Computed values

Calculations on tetragonal HfFeNi₆ intermetallic (P4/mmm) with PBEsol yield a cell parameter a of 5.099 Å, a c-axis length of 3.553 Å, a mass density of 10.54 g/cm^3, a ⟨d_NN⟩ of 2.479 Å, a distance from hafnium to the closest atom in its first coordination shell of 2.549 Å and a distance from hafnium to the furthest atom in its first coordination sphere of 2.588 Å.